Q: What does RPBE give for a single Co adatom on Co(0001) under 1.5% biaxial compressive strain?
A: The adatom–Co bond length (shortest) at the lowest-barrier diffusion transition state is 2.23 Å, the saddle-point height over the outermost atom of the clean surface, lowest-energy hopping path is 1.77 Å, the atoms-in-molecules (AIM) charge at the saddle point of the minimum-barrier hop is 0.08 e and the unsigned Hirshfeld spin moment of the adatom in the transition state for the easiest hop is 2.18 Bohr magnetons.